Simulation summary

KLiTe (potassium lithium telluride) (P4/nmm), +1% [001] uniaxial strain; PBEsol; mean ε_trans -0.283 %
L10 titanium aluminide, +3% (001) biaxial strain; optB88-vdW (remark: doubtful); strain energy Es 13.25 meV atom⁻¹
beryllium telluride (F-43m); PBEsol; unit-cell parameter a 5.612 Å; mass density 5.134 g/cc; mean distance to the closest neighbouring atom 2.430 Å; minimum first-shell distance around Te 2.430 Å; distance from tellurium to the furthest atom in its first coordination sphere 2.430 Å [experiment: a = 5.626 Å (sphalerite, 298 K), density = 5.1 g/cm³ (zincblende)]
rock salt calcium sulfide, +1.5% (001) biaxial strain; PBE; hole effective mass (harmonic mean over directions) 0.510 m_e; strain energy Es 4.309 meV atom⁻¹; average in-plane stress (tensile positive) 1.881 GPa
PbTiS3 (lead titanium sulfide) (P4mm); PBEsol; volume per atom 23 Å^3/atom
BPSe4 (I-4); PBEsol; mass density 4.434 g/cc; mean distance to the closest neighbouring atom 2.086 Å; unit-cell parameter a 5.619 Å; unit-cell edge length c 8.483 Å; average Se-site bond length (2 nearest neighbors) 2.152 Å
fluorite-type PtIn2; PBEsol; mean density of states in a window of roughly ±0.2 eV centred on EF 0.376 states/eV per atom; average band velocity magnitude at EF 11.42 10⁵ m/s; unscreened plasma energy averaged over polarisation directions 7.805 eV; bulk resistivity × MFP, directional mean 9.468 10⁻¹⁶ Ω m²
cadmium selenide (Fm-3m); PBE+D3; calculated bandgap energy 0.0 eV [experiment: CdSe (phase not stated): band gap = 1.7 eV (bulk macrocrystals)]
L10 PtZn (P4/mmm); PBEsol; room-temperature resistivity 3 μΩ·cm
ordered Ga0.5Al0.5Sb (R3m); PBEsol; bulk modulus B0 53 GPa
BAlN2 (P3m1); PBEsol; volume per atom 8 Å^3/atom
TaTiC2 (tantalum titanium carbide) (P4/mmm); WC (remark: doubtful); mean density of states in a window of roughly ±0.4 eV centred on EF 0.290 states/eV per atom